First-principles data

With HSE06, we obtain for hexagonal titanium gallium germanide Ti4GaGe [No. 187] a frequency of the lowest Γ-point optical mode (negative values denote imaginary frequencies) of 136.1 cm⁻¹.
With PBEsol, we obtain for tetragonal magnesium rhodium silicide MgRh2Si [No. 123] a frequency of the lowest Γ-point optical mode (negative values denote imaginary frequencies) of 105.1 cm⁻¹.
With HSE06, we obtain for tetragonal AgInGa4S4Se4 [No. 111] a frequency of the lowest Γ-point optical mode (negative values denote imaginary frequencies) of 41.00 cm⁻¹.
Calculations on alpha-FeSi2 (-2.4% biaxial strain in the (001) plane) with PBEsol yield a frequency of the lowest Γ-point optical mode (negative values denote imaginary frequencies) of 238.3 cm⁻¹.
With PBEsol, we obtain for CaLaCu [Cmcm] a frequency of the lowest Γ-point optical mode (negative values denote imaginary frequencies) of 56.38 cm⁻¹.
Calculations on RuSbAs [Pmn21] with PET-OMat-S (machine-learned potential) yield a frequency of the lowest Γ-point optical mode (negative values denote imaginary frequencies) of 94.70 cm⁻¹.
Calculations on trigonal Sn3GeS2Se6 [No. 156] (+2.4% uniaxial strain along [1-100]) with r2SCAN+D3(BJ) yield a frequency of the lowest Γ-point optical mode (negative values denote imaginary frequencies) of 15.66 cm⁻¹.
Calculations on tetragonal ruthenium palladium nickel germanide RuPd2NiGe2 [No. 115] (+1.5% uniaxial strain along [001]) with r2SCAN yield a frequency of the lowest Γ-point optical mode (negative values denote imaginary frequencies) of 74.98 cm⁻¹.
With PET-OMat-S (machine-learned potential), we obtain for tetragonal B2CSe [No. 122] (on the lattice of B2CS) a frequency of the lowest Γ-point optical mode (negative values denote imaginary frequencies) of 270.5 cm⁻¹.
With MACE-MPA-0 (machine-learned potential), we obtain for tetragonal intermetallic Pt3CuAl2 [No. 123] a frequency of the lowest Γ-point optical mode (negative values denote imaginary frequencies) of 60.79 cm⁻¹.
Calculations on tetragonal Na2K2SSe [No. 99] with PET-OMat-S (machine-learned potential) yield a frequency of the lowest Γ-point optical mode (negative values denote imaginary frequencies) of -85.82 cm⁻¹.
With rev-vdW-DF2, we obtain for 1T-HfTe2 (at 1.5 GPa) a frequency of the lowest Γ-point optical mode (negative values denote imaginary frequencies) of 95.82 cm⁻¹.
With PBEsol, we obtain for trigonal barium iron niobium oxide Ba3FeNb2O9 [No. 164] a frequency of the lowest Γ-point optical mode (negative values denote imaginary frequencies) of 95.60 cm⁻¹.
With r2SCAN, we obtain for trigonal intermetallic Li3LaBi2 [No. 164] a frequency of the lowest Γ-point optical mode (negative values denote imaginary frequencies) of 63.35 cm⁻¹.
With PBEsol, we obtain for SrYAl4 [F-43m] (-1% biaxial strain in the (110) plane) a frequency of the lowest Γ-point optical mode (negative values denote imaginary frequencies) of 139.0 cm⁻¹.
Calculations on NbTa2Mo [Fm-3m] with PBEsol yield a frequency of the lowest Γ-point optical mode (negative values denote imaginary frequencies) of 151.7 cm⁻¹ and an average distance an electron travels between collisions at 300 K of 5.642 nm.